DFT results

MnRbScSe$_{3}$ in Cmcm / r2SCAN + SOC / orbital moment of Mn with magnetisation in the [0.03 1 0] direction 0.021 Bohr magnetons / orbital magnetic moment of manganese with spins along [1 0 0] 0.020 Bohr magnetons
gallium antimonide / revTPSS / atomic volume 28.8 Å^3/atom
Ag$_{2}$Br$_{8}$Pu in C2/m / r2SCAN+rVV10 shifted to the HSE06 gap / α$_{dir}$(589 nm) 7.0 per μm
AuLa$_{2}$Pt$_{3}$Sb$_{4}$ in P$\bar{4}$m2 / DFT-r2SCAN / absolute value of eQV_zz/h at the gold nucleus 166 MHz / Au NQR frequency ν$_{NQR}$ (highest line) 83.1 MHz
RbAuCl4 in C2/c / r2SCAN + SOC (remark: The holes are so heavy that they may hop rather than move in bands, which the calculation assumes) / n$_{i}$ at 900 K 4.3e+15 per cm³
ScPtSb(100) on top of PbCl$_{2}$(100) / r2SCAN+rVV10 with HSE06 band edges (remark: this method missed its lab check) / conduction band offset (ScPtSb relative to PbCl$_{2}$) 0.10 eV
PbS(100) on top of Te(10$\bar{1}$0) / r2SCAN+rVV10 with HSE06 band edges (remark: this method missed its lab check) / valence band offset (PbS relative to Te) 0.06 eV / conduction band offset (PbS relative to Te) 0.01 eV
CCoLa$_{2}$Ni in P4/mmm / r2SCAN + SOC / magnetocrystalline anisotropy coefficient 0.095 MJ/m³ / magnetocrystalline anisotropy energy 0.059 meV per magnetic atom
AlBr$_{6}$Ir in C2 / r2SCAN+rVV10 / √⟨u_a²⟩ of Br at 298 K 0.111 Å / rms vibrational amplitude of Br in the b direction at 298 K 0.110 Å / rms displacement of Br along c at 298 K 0.122 Å
CsCrP2S7 in C2, at 600 K / DFT-r2SCAN / frequency at which the normalised accumulated lattice thermal conductivity reaches 50% 61 cm⁻¹ / frequency at which the normalised accumulated lattice thermal conductivity reaches 90% 254 cm⁻¹
ilmenite LN, substitutional tungsten impurity at the niobium site (WNb), at the chemical potential limit most favorable to the defect / r2SCAN with HSE06 band edges (remark: further charges may be stable) / energy of defect formation with the Fermi level at the gap centre -0.88 eV
AuBS2 in C2/c / r2SCAN+rVV10 and r2SCAN / electron effective mass including polaronic renormalisation 1.5 m₀